ordered IrIn$_{1.25}$Ga$_{0.75}$ (space group P$\bar{4}$3m, cubic)
functional: MACE-MPA-0 (machine-learned potential)
average volume per atom: 20.4 A^3/atom